Task: estimate the HSE06 result for CsRhSe2 [R3m].
Answer: effective mass of electrons 0.37 m_0

Q: What does r2SCAN give for orthorhombic Cs$_4$CdFeF$_8$ [Cmmm]?
A: The effective mass of electrons is 0.55 m_0.

Q: What does r²SCAN+rVV10 give for CsRb3Sc4S8 [R3m]?
A: The effective mass of electrons is 0.74 m_0.

Task: estimate the MS0 result for In3GaAl2P6 [C222].
Answer: effective mass of electrons 0.18 m_0

Q: What does PBEsol give for monoclinic ScAgF$_4$ [P2$_1$/c]?
A: The effective mass of electrons is 0.63 m_0.

Q: What does rev-vdW-DF2 give for monoclinic P$_2$Se$_3$ [P2$_1$/c] (remark: doubtful: it relaxed to a cell whose proportions differ from the given one's by over 8%)?
A: The effective mass of electrons is 0.72 m_0.

Task: estimate the PBEsol result for monoclinic ZnCd$_3$Si$_4$As$_8$ [C2].
Answer: effective mass of electrons 0.06 m_0

Q: What does BEEF-vdW give for orthorhombic SrSn$_2$Te$_3$ [Pmc2$_1$]?
A: The effective mass of electrons is 0.17 m_0.

Q: What does HSE06 give for Sr2NF [Fd-3m]?
A: The effective mass of electrons is 0.37 m_0.

Task: estimate the PBEsol result for monoclinic Na$_2$Li$_2$ZrS$_2$O$_2$ [C2/m].
Answer: effective mass of electrons 1.42 m_0

Task: estimate the PBEsol result for rhombohedral CdZn$_4$S$_2$Se$_3$ [R3m].
Answer: effective mass of electrons 0.11 m_0

Task: estimate the rVV10 result for a sheet of RhBr3 [C2/m] (2 layers) (remark: doubtful).
Answer: effective mass of electrons 2.86 m_0